[transition-state theory on optB88-vdW//r2SCAN+rVV10] bare (110) face of tungsten, Mo(C6H6)2 adsorbed on a full inhibitor layer of butanethiol (bound by BuSH → C4H9S* + ½ H2; 6.1 per nm²), cell footprint 1.48 nm², gas pressure set to 10 Pa (remark: not checked against measurements; a structure isn't fully relaxed; with estimated vibrations): log10 of the equilibrium fractional coverage by the intact molecule at 250 °C, ignoring reactions = -6.1
[transition-state theory on optB88-vdW//r2SCAN+rVV10] bare (0001) face of ruthenium, reaction Ru(EtCp)2 → C14H17Ru* + H* (by C-H scission; Ru(EtCp)2 = bis(ethylcyclopentadienyl)ruthenium) at a full inhibitor layer of benzenethiol (bound by PhSH → C6H5S* + ½ H2; 1.9 per nm²), cell footprint 1.57 nm², gas pressure set to 10 Pa (remark: not checked against measurements; assumes that the H is carried off; the inhibitors move aside, over an unknown barrier; with estimated vibrations): log10 of the net rate per site in s⁻¹ at 150 °C, ignoring competing reactions = -2.5, log10 of the net rate per site in s⁻¹ at 250 °C, ignoring competing reactions = -2.4, log10 of the net rate per site in s⁻¹ at 350 °C, ignoring competing reactions = -2.2
[r2SCAN+rVV10] pristine TiN(100), tricarbonyl(trimethylenemethane)ruthenium adsorbed on a full inhibitor layer of phenylphosphonic acid (bound by PhPO3H2 → PC6H6O3* + ½ H2; 4.5 per nm²), less one molecule per cell,, simulation cell cross-section 1.78 nm²: closest approach of the molecule's C to any inhibitor H atom = 2.61 Å, precursor Ru height above the top non-hydrogen atom of the undisturbed layer = 1.8 Å, net charge of the adsorbed molecule by Bader charge analysis = -0.02 e
[rev-vdW-DF2//r2SCAN+rVV10] amorphous HfO2 bearing 6.7 fluorine atoms per square nanometer, bis(ethylcyclopentadienyl)ruthenium adsorbed on a full inhibitor layer of aniline (bound by aniline → aniline*; 3.3 per nm²), less one molecule per cell,, simulation cell cross-section 1.19 nm² (remark: not checked against measurements; one patch of a glass that a learned potential made; the slab has a lower form): molecular adsorption energy, E(surface + molecule) − E(surface) − E(molecule) = -0.97 eV